Computed values

Q: What does ωB97M-V//ωB97X-D3(BJ) give for the gas-phase dissociative ionization e⁻ + GeMe3(SMe) → GeMe3 + SMe⁺ + 2 e⁻ (remark: not checked against measurements)?
A: The thermochemical threshold energy at 0 K is 12.56 eV.

Q: What does CCSD(T)//ωB97X-D3(BJ) give for the gas-phase dissociative electron attachment e⁻ + Sn(O)Me2 → Sn(O)Me + CH3⁻ (remark: not checked against measurements)?
A: The thermochemical threshold energy at 0 K is 2.37 eV.

Q: What does r2SCAN-D4//ωB97X-D3(BJ) give for the gas-phase dissociative ionization e⁻ + Rh(Me-amd)(C2H4) → Rh(C2H4) + Me-amd⁺ (rearranged) + 2 e⁻ (Me-amd: N,N'-dimethylacetamidinato) (remark: not checked against measurements)?
A: The thermochemical threshold energy at 0 K is 11.42 eV.

Task: estimate the ωB97M-V//ωB97X-D3(BJ) result for the gas-phase dissociative electron attachment e⁻ + Si(CF3)3 → Si(CF3)2 + CF3⁻ (remark: not checked against measurements).
Answer: thermochemical threshold energy at 0 K 0.40 eV

Task: estimate the r2SCAN-D4//ωB97X-D3(BJ) result for the gas-phase ion-pair dissociation e⁻ + HfF₃(OH) → HfF₂(OH)⁺ + F⁻ + e⁻ (remark: not checked against measurements).
Answer: thermochemical threshold energy at 0 K 11.08 eV

Task: estimate the PBE0-D3(BJ)//ωB97X-D3(BJ) result for the gas-phase dissociative ionization e⁻ + SiF3(OMe) → SiF3 + OCH3⁺ (rearranged) + 2 e⁻ (remark: not checked against measurements).
Answer: thermochemical threshold energy at 0 K 12.45 eV

Task: estimate the r2SCAN-D4//ωB97X-D3(BJ) result for the gas-phase ion-pair formation e⁻ + Ru(C2Me2)(CO)3 → Ru(CO)3⁻ + MeC≡CMe⁺ + e⁻ (C2Me2: 2-butyne) (remark: not checked against measurements).
Answer: thermochemical threshold energy at 0 K 9.04 eV

Task: estimate the r2SCAN-D4//ωB97X-D3(BJ) result for the gas-phase dissociative ionization e⁻ + ZnMe(OtBu) → Zn(OtBu) + CH3⁺ + 2 e⁻ (remark: not checked against measurements).
Answer: thermochemical threshold energy at 0 K 13.15 eV

Q: What does ωB97M-V//ωB97X-D3(BJ) give for the gas-phase dissociative ionization e⁻ + SiMe3(NC4H8) → SiMe3⁺ + NC4H8 + 2 e⁻ (ligand: pyrrolidino) (remark: not checked against measurements)?
A: The thermochemical threshold energy at 0 K is 10.17 eV.

Task: estimate the CCSD(T)//ωB97X-D3(BJ) result for e + SiH(OH) → OH + SiH+ + 2e (dissociative ionization, gas phase) (remark: not checked against measurements).
Answer: thermochemical threshold energy at 0 K 13.04 eV

Task: estimate the PBE0-D3(BJ)//ωB97X-D3(BJ) result for the gas-phase dissociative ionization e⁻ + FeCpH(CO) → FeH(CO) + Cp⁺ + 2 e⁻ (remark: not checked against measurements).
Answer: thermochemical threshold energy at 0 K 11.22 eV

Q: What does r2SCAN-D4//ωB97X-D3(BJ) give for the gas-phase ion-pair formation e⁻ + ZrCl3(O2CH) → ZrCl2(O2CH)⁺ + Cl⁻ + e⁻ (remark: not checked against measurements)?
A: The thermochemical threshold energy at 0 K is 8.19 eV.

Q: What does CCSD(T)//ωB97X-D3(BJ) give for dissociative electron capture by gaseous C₂H₆ to give CH₃⁻ and CH₃ (parent molecule: ethane) (remark: not checked against measurements)?
A: The thermochemical threshold energy at 0 K is 3.72 eV.

Q: What does B2GP-PLYP-D3(BJ)//ωB97X-D3(BJ) give for the gas-phase ion-pair dissociation e⁻ + CrO₃ → CrO₂⁺ + O⁻ + e⁻ (remark: not checked against measurements)?
A: The thermochemical threshold energy at 0 K is 13.17 eV.

Q: What does PBE0-D3(BJ)//ωB97X-D3(BJ) give for dissociative electron attachment to gas-phase HfF₃Cl yielding Cl⁻ and HfF₃ (remark: not checked against measurements)?
A: The thermochemical threshold energy at 0 K is 1.71 eV.

Task: estimate the r2SCAN-D4//ωB97X-D3(BJ) result for the gas-phase ion-pair formation e⁻ + InMe2(nBu) → InMe2⁻ + nBu⁺ (rearranged) + e⁻ (remark: not checked against measurements).
Answer: thermochemical threshold energy at 0 K 8.18 eV

Q: What does CCSD(T)//ωB97X-D3(BJ) give for the gas-phase ion-pair formation e⁻ + SnH3(OiPr) → SnH2(OiPr)⁺ + H⁻ + e⁻ (remark: not checked against measurements)?
A: The thermochemical threshold energy at 0 K is 9.55 eV.

Task: estimate the ωB97M-V//ωB97X-D3(BJ) result for the gas-phase ion-pair formation e⁻ + TaCpCl4 → TaCl4⁺ + Cp⁻ + e⁻ (remark: not checked against measurements).
Answer: thermochemical threshold energy at 0 K 8.35 eV

Q: What does CCSD(T)//ωB97X-D3(BJ) give for the reaction YCl₃(C₂H₄)(g) + e⁻ → YCl₂(C₂H₄)⁻(g) + Cl(g) (remark: not checked against measurements)?
A: The thermochemical threshold energy at 0 K is 3.01 eV.

Q: What does r2SCAN-D4//ωB97X-D3(BJ) give for ZrCl(OH)⁻ formation through loss of neutral OH in DEA to gaseous ZrCl(OH)₂ (remark: not checked against measurements)?
A: The thermochemical threshold energy at 0 K is 4.73 eV.

Task: estimate the CCSD(T)//ωB97X-D3(BJ) result for the gas-phase dissociative electron attachment e⁻ + SiCl3Br → SiCl2Br⁻ + Cl (remark: not checked against measurements).
Answer: thermochemical threshold energy at 0 K 1.62 eV

Task: estimate the B2GP-PLYP-D3(BJ)//ωB97X-D3(BJ) result for the gas-phase dissociative ionization e⁻ + BMe(NMe3) → BMe + NMe3⁺ + 2 e⁻ (remark: not checked against measurements).
Answer: thermochemical threshold energy at 0 K 8.25 eV

Task: estimate the PBE0-D3(BJ)//ωB97X-D3(BJ) result for the gas-phase ion-pair dissociation e⁻ + SiFCl₂Br → SiFCl₂⁺ + Br⁻ + e⁻ (remark: not checked against measurements).
Answer: thermochemical threshold energy at 0 K 8.95 eV

Task: estimate the PBE0-D3(BJ)//ωB97X-D3(BJ) result for the gas-phase dissociative electron attachment e⁻ + SiH(CF3) → SiH + CF3⁻ (remark: not checked against measurements).
Answer: thermochemical threshold energy at 0 K 1.35 eV